Calculated properties

When gaseous SiH2(OMe)2 (name: dimethoxysilane) is calculated with ωB97M-V//ωB97X-D3(BJ) (remark: not checked against measurements), the vertical ionization energy is 10.64 eV and the adiabatic ionization energy is 9.90 eV.
When a Zn atom (bonded to 4 O; 2.59 Å from the defect) at interstitial H (charge -1; as a hydroxyl; nearest metals Ga at 2.4 Å, Zn at 2.5 Å, Zn at 2.5 Å, In at 2.5 Å and Zn at 2.6 Å) in In-Ga-Zn oxide (amorphous, 2:1:3 metal atomic ratio) is calculated with HSE06 on r2SCAN geometries (remark: such values missed their lab check; a learned potential made the glass; it may ionize in a larger cell; metals trap two of the electrons, and in HSE06 such forms are almost never as stable as charge +1; includes a lasting rearrangement of the glass), the quadrupole coupling C_Q of ⁶⁷Zn is -27.2 MHz.
We ran r2SCAN+rVV10 on Ti-doped wurtzite Al₀.₆₇Sc₀.₃₃N with Ti on 6.25% of cation sites and charge-compensating vacancies on 2.08% of cation sites (fully relaxed, single Al₂₈Sc₁₆Ti₃N₄₈ SQS) and found that its mean Born effective charge of N (perpendicular to c) is -2.82 e and its mean Born effective charge of N (along c) is -3.03 e.
We ran PBEsol + a wind-force scattering model on the jump of one host Si atom into a neighboring Si vacancy in W5Si3 [I4/mcm] (3.33 Å jump with fractional vector -0.16, -0.16, -0.5, from the 8h Si site to an equivalent one) (remark: the same calculation in r2SCAN missed its lab check; its sign is often wrong in transition metals) and found that its electron-wind coefficient K, the wind's effective charge times the resistivity (negative if pushed along the electron flow) (current along the jump) is 30 μΩ cm.
We ran r2SCAN+rVV10 on EtSH adsorbed on bare β-Mo2N(001) (adsorbed as the whole molecule, 0.69 per square nanometre) (remark: this method missed its lab check; the surface is metastable, as it has a lower form; at best metastable, as a reacted form is lower in r2SCAN+rVV10) and found that its adsorption energy (negative if bound) is -1.34 eV.
We ran HSE06 hybrid DFT on the fluorine-phosphorus pair (FO–PSi) in α-quartz SiO₂ [P3₂21, trigonal] (lowest-energy configuration for each charge state) (remark: not checked against measurements) and found that its transition level above valence band (0/-2) is 7.40 eV.
When bromine at the germanium position (BrGe) in zinc blende GeSi (ordered model, q = +1, n_def = 1×10²⁰ cm⁻³, without phonon-carrier scattering) is calculated with PBEsol (partly with r2SCAN force constants) + T-matrix and Boltzmann transport (remark: the same calculation in r2SCAN missed its lab check on dopants that give free carriers; rough, as its electronic state depends on the k-points; the real, disordered material conducts heat much less well), the lattice thermal conductivity at 300 K (free paths limited by boundaries to 20 nm) is 6.44 W/(m K), the lattice thermal conductivity at 300 K (free paths limited by boundaries to 100 nm) is 11.3 W/(m K) and the lattice thermal conductivity at 300 K (free paths limited by boundaries to 1000 nm) is 17.8 W/(m K).
We ran PBEsol on rescaled r2SCAN geometries on a free-standing 1.82 nm thick (100) film of Ta [Im-3m] (11 atomic layers) (remark: this method missed its lab check on elements' work functions) and found that its work function is 3.90 eV.
We ran ωB97M-V//ωB97X-D3(BJ) on the electron-impact fragmentation of WOCl gas into the cation WO⁺ and the atomic anion Cl⁻ (remark: not checked against measurements) and found that its thermochemical threshold energy at 0 K is 8.91 eV.
We ran rev-vdW-DF2 on the band of the wag of BH2 bonded to Ge and Si (mixed with the Ge-B stretch of BH2 bonded to Ge and Si; bend of SiH bonded to B and two Si; the lower in wavenumber of 2 such; one mode per cell) at the reacting site after the step BH3(g) → BH2* + H* (at the two atoms of one dimer (bare Si and bare Ge)) on Si(001)-2×1 with all other surface sites capped by H (2.4 nm² surface cell) (remark: not checked against measurements; the product may have lower forms) and found that its infrared intensity (per cell, field normal to the surface) is 0.5 km/mol.
When a substrate-free alpha-Al₂O₃ film (R3̄c corundum) with (0001) orientation and 8 layers of cations (Miller indices referred to a 4.8 × 4.8 × 13.0 Å cell, 1 HF adsorbed per 20 Å² surface cell on each side) is calculated with r2SCAN+rVV10 (remark: not checked against measurements; sensitive to the arrangement of H; the k-mesh can miss a band edge), the ionisation energy (mean of both faces) is 9.52 eV, the electron affinity (mean of both faces) is 3.18 eV and the calculated band gap (counting any surface states) is 6.3 eV.
When 3-layer MoS₂ with AbA BcB AbA stacking (stacking listed bottom to top, anions in uppercase) is calculated with r2SCAN+rVV10 (remark: not checked against measurements), the mean electrostatic potential at layer 2's atoms minus layer 1's (from the bottom) is -45.8 mV, the electron transfer upward from layer 1 to layer 2 is 1.69 ×10¹² cm⁻², the mean electrostatic potential at layer 3's atoms minus layer 2's (from the bottom) is 45.8 mV and the electron transfer upward from layer 2 to layer 3 is -1.69 ×10¹² cm⁻².
When CH₃CH₂CH₂CH₃ on Rh(111) is calculated with detailed balance with unit sticking on r2SCAN+rVV10//rev-vdW-DF2 (remark: the same calculation in rev-vdW-DF2 missed its lab check on binding energies; the slab's lower magnetic state isn't used), the log10 of the desorption rate constant in s⁻¹ (200 °C) is 7.8, the log10 of the desorption rate constant in s⁻¹ (300 °C) is 9.1 and the log10 of the desorption rate constant in s⁻¹ (400 °C) is 10.0.
We ran LAK on r2SCAN geometries on an O atom (bonded to 2 In and 2 Ga; to 2 In, 2 Ga and 1 Zn without the defect; 3.65 Å from the defect) at interstitial H (charge +1; as a hydroxyl; nearest metals Zn at 2.4 Å, Zn at 2.5 Å, Ga at 2.6 Å, In at 2.7 Å and In at 2.8 Å) in In-Ga-Zn oxide (amorphous, 4:2:3 metal atomic ratio) (remark: such values missed their lab check; a learned potential made the glass) and found that its quadrupole coupling C_Q of ¹⁷O is -2.33 MHz.
When the reaction HfH2* + F* + H2(g) → HfH3* + HF(g) at a top Hf atom (originally bonded to 5 F and 1 O) on amorphous HfO₂ (6.7 F nm⁻²) (1.19 nm² supercell) is calculated with rev-vdW-DF2//r2SCAN+rVV10 (remark: not checked against measurements; one patch of a glass that a learned potential made; the surface is metastable, as it has a lower form), the reaction energy of the ligand's uptake is 2.00 eV.
When Ru randomly substituted for Rh in RhAl [Pm3̄m, cubic] (Rh-site fraction 24%, overall site fraction 11.8/100) is calculated with r2SCAN on PBEsol geometries, the density of states at the Fermi level is 0.16 states/(eV atom).
We ran DFT (PBEsol) on Ti-doped polar orthorhombic Hf₀.₅Zr₀.₅O₂ (Pca2₁) with Ti on 12.5% of cation sites (stress-free, one Hf₁₄Zr₁₄Ti₄O₆₄ SQS, most favourable unconstrained ferroelectric reversal path identified in a cell of 32 f.u.) (remark: not checked against measurements; may be too low; the saddle is unconfirmed) and found that its switching barrier is 32.3 meV per formula unit.
We ran r2SCAN meta-GGA on an added nitrogen atom in amorphous MoN (strongest binding site in one cell, Mo neighbor distances 1.92/1.93/2.26 Å) (remark: a most stable site has a host atom moved to another place, and a lower one may have been missed; a learned potential made the glass) and found that its Bader charge of N is -1.21 e, its rough partial volume of N is 3.1 Å³ and its largest displacement of a host atom (one of N) is 3.00 Å.
When the gas-phase dissociation Ru(CO)2(PMe3) → Ru(CO)2 + PMe3 is calculated with r2SCAN-D4//ωB97X-D3(BJ) (remark: not checked against measurements), the bond dissociation energy at 0 K is 1.98 eV.
When MoOCl adspecies on the Si termination of Mo₃Si(110) is calculated with rev-vdW-DF2, the shortest bond from adsorbate Mo to surface Si is 2.47 Å, the shortest bond from adsorbate Mo to surface Mo is 2.69 Å, the shortest bond from adsorbate O to surface Si is 1.74 Å, the shortest bond from adsorbate O to surface Mo is 2.24 Å, the Mo-Cl bond length within the adsorbate is 2.29 Å and the Mo-O bond length within the adsorbate is 2.00 Å.
When an adsorbed cobalt cluster of 2 atoms on clean NiAl(110) (most stable flat-lying geometry) is calculated with r2SCAN+rVV10, the shortest Co-Co distance within the cluster is 2.74 Å, the shortest distance to a surface Ni atom is 2.29 Å, the net Bader charge on the cluster is -0.59 e, the net Hirshfeld spin moment on the cluster is 4.0 μB and the adhesion energy against the free cluster frozen in this shape (positive if bound) is 5.87 eV.
We ran RPBE ΔSCF on r2SCAN+rVV10 geometries on a surface Ti atom (bonded to 8 Si, and to F of the adsorbate; 0.1 Å above the adsorbate-free surface's top heavy atom) beside intact adsorbed MoF6 on TiSi₂(001) (Strukturbericht C54, clean surface) (adsorbed at a surface density of 0.64 × 10¹⁴ per cm²) (remark: its lab check passed, but had no case like this; the thin slab distorts; the surface is metastable, as it has a lower form; partly dissociated, with a bond stretched by over 18%; its calibration, in a metal, may not carry over; at best metastable, as a reacted form is lower; a bond of the surface opens) and found that its core-level Ti 2p3/2 binding energy (from the Fermi level, calibrated to one measured line) is 454.19 eV.
We ran r2SCAN with semicore states on an O atom (bonded to 1 In, 1 Ga and 1 Zn at 1.82 to 2.05 Å) in amorphous InGaZnO4 (cooled at 3 K/ps) (defect-free, quenched sample 7) (remark: such values missed their lab check; a learned potential made the glass) and found that its quadrupole coupling C_Q of ¹⁷O is 4.76 MHz.
We ran rev-vdW-DF2 on HCOOH* dissociation to CHOH* + O* on Cl/Mo(110) with 8.9 Cl atoms/nm² (supercell area of 1.12 nm²) (remark: this method missed its lab check on clean surfaces' barriers; the layer rearranges into a higher form than its reference, and a lower one may exist; it binds differently on the clean surface) and found that its energy of the transition state less that on the clean surface, both relative to the gas is 1.57 eV.
We ran rev-vdW-DF2 on SiH3N(C(CH3)(NCH3))(CH3) adsorbed on Ru/Si-terminated CsCl-type RuSi(110) (remark: some starts fell apart, so it may be short-lived) and found that its shortest bond from adsorbate N to surface Si is 1.92 Å, its shortest bond from adsorbate Si to surface Ru is 2.34 Å, its shortest bond from adsorbate Si to surface Si is 2.87 Å, its shortest bond from adsorbate H to surface Ru is 1.67 Å, its longest C-N bond length within the adsorbate is 1.47 Å and its C-C bond length within the adsorbate is 1.50 Å.
When the zinc-vacancy pair (ZnAl–VN) in AlN (lowest-energy configuration for each charge state) is calculated with HSE06 hybrid DFT (remark: not checked against measurements), the change in formation energy at a hydrostatic volume change of -1.5% (charge +1, Fermi level at the valence band top) is 109 meV, the change in formation energy at a hydrostatic volume change of +1.5% (charge +1, Fermi level at the valence band top) is -117 meV, the change in formation energy at -2% biaxial strain in the (001) plane (charge +1, Fermi level at the valence band top) is -13 meV, the change in formation energy at +2% biaxial strain in the (001) plane (charge +1, Fermi level at the valence band top) is -89 meV, the change in formation energy at -1% strain under uniaxial stress along [100] in the most favourable orientation (charge +1, Fermi level at the valence band top) is -6 meV and the change in formation energy at +1% strain under uniaxial stress along [100] in the most favourable orientation (charge +1, Fermi level at the valence band top) is -16 meV.
When β-IrSn₄ (cell and coordinates from the r²SCAN meta-GGA) is calculated with HSE06 + Boltzmann transport with a constant relaxation time (remark: the same calculation in r2SCAN missed its lab check on Hall coefficients for a constant mean free path), the ordinary weak-field Hall coefficient at 295 K (negative if electron-like) (field along a) is 5.83 ×10⁻¹⁰ m³/C, the ordinary weak-field Hall coefficient at 295 K (negative if electron-like) (field along c) is 7.15 ×10⁻¹⁰ m³/C and the ordinary weak-field Hall coefficient at 295 K (negative if electron-like) (averaged over directions) is 6.27 ×10⁻¹⁰ m³/C.
When a wurtzite Al₀.₆₇Sc₀.₃₃N(0001) thin-film capacitor with its top and bottom Al(111) electrodes shorted together (12 cation monolayers, chemically ordered with zigzag rows of the minor cation, single-domain state, abrupt contacts to fcc Al strained onto the film) is calculated with PBEsol on r2SCAN+rVV10 geometries (remark: the same calculation in HSE06 missed its lab check; an electrode reconstructed), the electron barrier (interface that the polarization points away from) is 0.69 eV, the electron barrier (interface that the polarization points toward) is 0.86 eV, the hole barrier (interface that the polarization points away from) is 2.15 eV and the hole barrier (interface that the polarization points toward) is 1.98 eV.
When Sb on C's site at the intrinsic stacking fault on (111) in C [Fd-3m] (charge +1, relative to its site in the bulk) is calculated with HSE06 on r2SCAN geometries (VASP) (remark: not checked against measurements), the site energy (0.3 Å from the fault's middle, in hexagonal stacking) is -0.753 eV and the site energy (1.8 Å from the fault's middle, in hexagonal stacking) is -0.375 eV.
We ran PBE0-D3(BJ)//ωB97X-D3(BJ) on gas-phase GeH₂F₂ fragmenting into GeHF₂ and atomic hydrogen (remark: not checked against measurements) and found that its bond dissociation energy at 0 K is 3.39 eV.
We ran RPBE on diffusion of the Ru vacancy in bulk CsCl-type RuAl (remark: not checked against measurements) and found that its migration barrier is 1.96 eV.
We ran HSE06 hybrid DFT on an N atom (bonded to 1 H at 1.01 Å and 2 Si at 1.71 to 1.72 Å; 2.3 Å from the defect's centre; 2.6 Å into the amorphous Si3N4 from the interface) at an N dangling bond (backed by two Si) (charge 0; spin moment 1 μB; 1.2 Å into the amorphous Si3N4 from the interface) in a stack of SiO₂/Si₃N₄ (model 2) (remark: one small model of the interface) and found that its intrinsic-atomic-orbital (IAO) charge of N (ground state) is -0.96 e.